When Li₂NbOsO₆ in R3 (+2.4% biaxial strain in the (0001) plane) is calculated with r2SCAN, the density of electronic states g(E) within roughly 0.2 eV on either side of the Fermi level is 0.562 states/eV per atom.